Computed values

[PBEsol] Hf3Rh2NiGa3 in No. 157, Ga_Hf^{0} defect, 27-atom cell, from the pure elements: formation energy = 1.3 eV
[r2SCAN+rVV10+SOC] CdZn6Te7 in No. 160, V_Te^{0} defect (site 5 of 7), 42-atom cell, from the pure elements (remark: doubtful: it includes the strain energy of another functional's geometry): formation energy = 3.5 eV
[BEEF-vdW] HfCo3Al2 in No. 164, Hf_Al^{0} defect (next to 3 Al, 8 Co and 3 Hf), 36-atom cell, from the pure elements (remark: doubtful: it includes the strain energy of another functional's geometry): formation energy = 0.9 eV
[r²SCAN] HgZn3S3Se in No. 160, V_Se^{0} defect (next to 4 Zn), 48-atom cell, from the pure elements: formation energy = 3.9 eV